First-principles data

## BaAu₂In in Pnma
r²SCAN results
Fermi-level DOS including spin-orbit effects: 0.29 per eV per atom

## TlSr₄Al₂O₉ in I4/mmm
r²SCAN results
Fermi-level DOS including spin-orbit effects: 0.23 per eV per atom

## Y₃Sb₂Te in P3̄m1
r²SCAN+rVV10 results
Fermi-level DOS including spin-orbit effects: 0.28 per eV per atom

## Mg₄Pt₅Sn₆ in R3m
r²SCAN results
Fermi-level DOS including spin-orbit effects: 0.39 per eV per atom

## BaCa₃Ir in P6₃/mmc
r²SCAN results
Fermi-level DOS including spin-orbit effects: 0.55 per eV per atom

## Tl₃CaPu₂Te₆ in C2/m
r²SCAN+rVV10 results
Fermi-level DOS including spin-orbit effects: 0.37 per eV per atom

## LaHfIr in P4/nmm
r²SCAN results
Fermi-level DOS including spin-orbit effects: 1.10 per eV per atom
cohesive energy with SOC: 6.20 eV per atom

## SrMo6Te8 in R-3
r²SCAN+rVV10 results
Fermi-level DOS including spin-orbit effects: 0.31 per eV per atom